Computed values

A missing indium atom in YSc2In3Se6 in C2/m (4h site at (0, 0.16, 0.5)) was studied in r2SCAN+rVV10 with HSE06 band edges (remark: Its formation energy is below zero at every Fermi level, so either the crystal takes up this defect in bulk, or a competing phase that would limit it isn't listed), where its (0/1−) acceptor level above the valence band equals 0.00 eV and its (0/1−) acceptor level below the conduction band equals 0.73 eV.